DFT (r2SCAN) predicts that BaAg$_{2}$Ga$_{5}$ (space group Immm, no. 71) has a 5d-projected local density of states at the Fermi level per eV per barium atom of 0.33, a 4d-projected local density of states at the Fermi level per eV per silver atom of 0.077, a 4s-projected local density of states at the Fermi level per eV per gallium atom of 0.071 and a 4p-projected local density of states at the Fermi level per eV per gallium atom of 0.33.

DFT (r2SCAN) predicts that YMgPd$_{5}$As$_{2}$ (space group P4/mmm, no. 123) has a 4d-projected local density of states at the Fermi level per eV per yttrium atom of 0.36, a 4d-projected local density of states at the Fermi level per eV per palladium atom of 0.19, a 4s-projected local density of states at the Fermi level per eV per arsenic atom of 0.043 and a 4p-projected local density of states at the Fermi level per eV per arsenic atom of 0.20.

DFT (r2SCAN) gives Ca$_{6}$PdIn$_{3}$ (space group P2$_{1}$/m, no. 11) a 3d-projected local density of states at the Fermi level per eV per calcium atom of 0.37, a 4d-projected local density of states at the Fermi level per eV per palladium atom of 0.051, a 5s-projected local density of states at the Fermi level per eV per indium atom of 0.026 and a 5p-projected local density of states at the Fermi level per eV per indium atom of 0.42.

DFT (r2SCAN) predicts that Ca2Ag3Au2 (space group C2/m) has a 3d-projected local density of states at the Fermi level per eV per calcium atom of 0.32, a 4d-projected local density of states at the Fermi level per eV per silver atom of 0.029 and a 5d-projected local density of states at the Fermi level per eV per gold atom of 0.047.

DFT (r2SCAN) gives Ru$_{2}$TiSn (space group P4/mmm, no. 123) a 4d-projected local density of states at the Fermi level per eV per ruthenium atom of 0.011, a 3d-projected local density of states at the Fermi level per eV per titanium atom of 0.048, a 5s-projected local density of states at the Fermi level per eV per tin atom of 0.00 and a 5p-projected local density of states at the Fermi level per eV per tin atom of 0.001.

r2SCAN+U gives Rb5Ce2Br12 (space group C2/m) a 5d-projected local density of states at the Fermi level per eV per cerium atom of 0.024, a 4f-projected local density of states at the Fermi level per eV per cerium atom of 3.59 and a 4p-projected local density of states at the Fermi level per eV per bromine atom of 0.15.

DFT (r2SCAN) predicts that Cu2ZrIn (space group P63/mmc) has a 3d-projected local density of states at the Fermi level per eV per copper atom of 0.086, a 4d-projected local density of states at the Fermi level per eV per zirconium atom of 0.79, a 5s-projected local density of states at the Fermi level per eV per indium atom of 0.013 and a 5p-projected local density of states at the Fermi level per eV per indium atom of 0.32.

DFT (r2SCAN) predicts that Ti$_{5}$Si$_{3}$C (space group P6$_{3}$/mcm, no. 193) has a 3d-projected local density of states at the Fermi level per eV per titanium atom of 0.86, a 3p-projected local density of states at the Fermi level per eV per silicon atom of 0.11 and a 2p-projected local density of states at the Fermi level per eV per carbon atom of 0.18.

DFT (r2SCAN) gives YSc$_{3}$Ir$_{4}$ (space group P4/mmm, no. 123) a 4d-projected local density of states at the Fermi level per eV per yttrium atom of 0.11, a 3d-projected local density of states at the Fermi level per eV per scandium atom of 0.12 and a 5d-projected local density of states at the Fermi level per eV per iridium atom of 0.33.

DFT (r2SCAN) predicts that Eu$_{3}$Pt$_{7}$B$_{2}$ (space group R-3m, no. 166) has a 5d-projected local density of states at the Fermi level per eV per europium atom of 0.10, a 4f-projected local density of states at the Fermi level per eV per europium atom of 1.76, a 5d-projected local density of states at the Fermi level per eV per platinum atom of 0.089 and a 2p-projected local density of states at the Fermi level per eV per boron atom of 0.096.

DFT (r2SCAN) predicts that Rh$_{5}$Sn (space group C2/m, no. 12) has a 4d-projected local density of states at the Fermi level per eV per rhodium atom of 1.39, a 5s-projected local density of states at the Fermi level per eV per tin atom of 0.047 and a 5p-projected local density of states at the Fermi level per eV per tin atom of 0.12.

DFT (r2SCAN) gives TiTa$_{6}$Ru$_{2}$ (space group C2/m, no. 12) a 3d-projected local density of states at the Fermi level per eV per titanium atom of 0.61, a 5d-projected local density of states at the Fermi level per eV per tantalum atom of 0.58 and a 4d-projected local density of states at the Fermi level per eV per ruthenium atom of 0.22.

r2SCAN+rVV10 gives Bi (bismuth) (space group Im-3m, no. 229) a 6s-projected local density of states at the Fermi level per eV per bismuth atom of 0.026 and a 6p-projected local density of states at the Fermi level per eV per bismuth atom of 0.57.

DFT (r2SCAN) predicts that Hf2RuSi2 (space group C2/m) has a 5d-projected local density of states at the Fermi level per eV per hafnium atom of 0.48, a 4d-projected local density of states at the Fermi level per eV per ruthenium atom of 0.46 and a 3p-projected local density of states at the Fermi level per eV per silicon atom of 0.11.

DFT (r2SCAN) gives SrAgZnSi2 (space group I-4m2) a 4d-projected local density of states at the Fermi level per eV per strontium atom of 0.24, a 4d-projected local density of states at the Fermi level per eV per silver atom of 0.063, a 3d-projected local density of states at the Fermi level per eV per zinc atom of 0.010 and a 3p-projected local density of states at the Fermi level per eV per silicon atom of 0.30.

DFT (r2SCAN) predicts that Ba$_{9}$Mg$_{4}$N (space group I4/m, no. 87) has a 5d-projected local density of states at the Fermi level per eV per barium atom of 0.82 and a 2p-projected local density of states at the Fermi level per eV per nitrogen atom of 0.10.

DFT (r2SCAN) predicts that Ba$_{3}$SrAg$_{4}$ (space group Pmm2, no. 25) has a 5d-projected local density of states at the Fermi level per eV per barium atom of 1.00, a 4d-projected local density of states at the Fermi level per eV per strontium atom of 0.63 and a 4d-projected local density of states at the Fermi level per eV per silver atom of 0.027.

DFT (r2SCAN) gives Sr$_{2}$NiCu$_{6}$Zn (space group C2/m, no. 12) a 4d-projected local density of states at the Fermi level per eV per strontium atom of 0.49, a 3d-projected local density of states at the Fermi level per eV per nickel atom of 0.70, a 3d-projected local density of states at the Fermi level per eV per copper atom of 0.11 and a 3d-projected local density of states at the Fermi level per eV per zinc atom of 0.008.

DFT (r2SCAN) predicts that TaPd$_{5}$Au$_{2}$ (space group I4/mmm, no. 139) has a 5d-projected local density of states at the Fermi level per eV per tantalum atom of 0.56, a 4d-projected local density of states at the Fermi level per eV per palladium atom of 0.21 and a 5d-projected local density of states at the Fermi level per eV per gold atom of 0.14.

DFT (r2SCAN) gives La$_{2}$Si$_{3}$ (space group P-1, no. 2) a 5d-projected local density of states at the Fermi level per eV per lanthanum atom of 0.65, a 4f-projected local density of states at the Fermi level per eV per lanthanum atom of 0.073 and a 3p-projected local density of states at the Fermi level per eV per silicon atom of 0.22.

DFT (r2SCAN) predicts that MgSc$_{2}$Se$_{3}$ (space group Immm, no. 71) has a 3d-projected local density of states at the Fermi level per eV per scandium atom of 1.28 and a 4p-projected local density of states at the Fermi level per eV per selenium atom of 0.055.

DFT (r2SCAN) gives Ta$_{2}$CoSi$_{2}$ (space group C2/m, no. 12) a 5d-projected local density of states at the Fermi level per eV per tantalum atom of 0.39, a 3d-projected local density of states at the Fermi level per eV per cobalt atom of 0.41 and a 3p-projected local density of states at the Fermi level per eV per silicon atom of 0.052.

DFT (r2SCAN) predicts that Fe$_{2}$AlB$_{2}$ (space group Cmmm, no. 65) has a 3d-projected local density of states at the Fermi level per eV per iron atom of 0.19, a 3p-projected local density of states at the Fermi level per eV per aluminum atom of 0.068 and a 2p-projected local density of states at the Fermi level per eV per boron atom of 0.081.

r2SCAN+U predicts that CaCu$_{3}$Mn$_{3}$RuO$_{12}$ (space group R-3, no. 148) has a 3d-projected local density of states at the Fermi level per eV per calcium atom of 0.018, a 3d-projected local density of states at the Fermi level per eV per copper atom of 0.044, a 3d-projected local density of states at the Fermi level per eV per manganese atom of 0.35, a 4d-projected local density of states at the Fermi level per eV per ruthenium atom of 1.32 and a 2p-projected local density of states at the Fermi level per eV per oxygen atom of 0.099.